First-principles data

Within r²SCAN, the (210) surface of ZrCuSi (Pnma) (remark: on (210)) is found to have a r2SCAN activation energy for H2 dissociation from the gas phase of 0 eV.
Within r²SCAN, the orthorhombic GaV3N(130) surface (No. 63) (remark: on (130), with the saddle 0.42 eV below the gas) is found to have a r2SCAN activation energy for H2 dissociation from the gas phase of 0 eV.
Within r²SCAN, the monoclinic CdAg2SiTe2S2(100) surface (No. 5) (remark: on (100), next to Ag and S) is found to have a r2SCAN activation energy for H2 dissociation from the gas phase of 1.597 eV, an adsorption energy ΔE_ads of H2 dissociated into neighboring fragments, calculated with r2SCAN of 1.42 eV and a H2 dissociation TS energy (r2SCAN) of 1.60 eV.
the hexagonal Dy3Nd(0001) surface (No. 194) was studied in the study of a molecule's splitting in DFT (r2SCAN, on a path from the gas that only a learned potential relaxed) (remark: on (0001)), where its r2SCAN activation energy for H2 dissociation from the gas phase equals 0 eV.
Within r²SCAN, the cubic HfTe2(100) surface (No. 227) (remark: on (100), nearest to Hf) is found to have a r2SCAN activation energy for H2 dissociation from the gas phase of 1.361 eV.
Within r²SCAN, the orthorhombic Au2AgCa2(011) surface (No. 71) (remark: on (011), next to Ag, Au and Ca) is found to have a r2SCAN activation energy for H2 dissociation from the gas phase of 0.381 eV, a r²SCAN barrier height ΔE‡ for dissociating adsorbed H2 of 0.45 eV, a H2 dissociation TS energy (r2SCAN) of 0.38 eV and an adsorption energy ΔE_ads of H2 dissociated into neighboring fragments, calculated with r2SCAN of -0.12 eV.
Within r²SCAN, the hexagonal Cu3Ge(10-10) surface (No. 194) (remark: on (10−10), next to Cu) is found to have a r2SCAN activation energy for H2 dissociation from the gas phase of 0.607 eV, an adsorption energy ΔE_ads of H2 dissociated into neighboring fragments, calculated with r2SCAN of 0.13 eV and a H2 dissociation TS energy (r2SCAN) of 0.61 eV.
Within r²SCAN, the (100) surface of Cs3Au2 (Pnma) (remark: on (100), next to Au and Cs) is found to have a r2SCAN activation energy for H2 dissociation from the gas phase of 0.423 eV, an adsorption energy ΔE_ads of H2 dissociated into neighboring fragments, calculated with r2SCAN of -0.50 eV and a H2 dissociation TS energy (r2SCAN) of 0.42 eV.
The (10-10) surface of Zr2Fe12P7 (P-6) was studied in r²SCAN (remark: on the Fe2P side of (10−10), with the saddle 0.21 eV below the gas), where its r2SCAN activation energy for H2 dissociation from the gas phase equals 0 eV.
The (110) surface of CaNd2Te4 (I-42d) was studied in r²SCAN (remark: on (110), next to Nd and Te), where its r2SCAN activation energy for H2 dissociation from the gas phase equals 0.81 eV, its r²SCAN barrier height ΔE‡ for dissociating adsorbed H2 equals 0.96 eV, its H2 dissociation TS energy (r2SCAN) equals 0.81 eV and its adsorption energy ΔE_ads of H2 dissociated into neighboring fragments, calculated with r2SCAN equals 0.77 eV.
The (102) surface of chalcopyrite AgInSe2 (I-42d) was studied in r²SCAN (remark: on (102), next to In and Se), where its r2SCAN activation energy for H2 dissociation from the gas phase equals 0.627 eV, its r²SCAN barrier height ΔE‡ for dissociating adsorbed H2 equals 0.68 eV, its H2 dissociation TS energy (r2SCAN) equals 0.63 eV and its adsorption energy ΔE_ads of H2 dissociated into neighboring fragments, calculated with r2SCAN equals -0.01 eV.
the monoclinic In5Cu2Zr4(100) surface (No. 10) was studied in r²SCAN (remark: on the first side of (100), with the saddle 0.07 eV below the gas), where its r2SCAN activation energy for H2 dissociation from the gas phase equals 0 eV.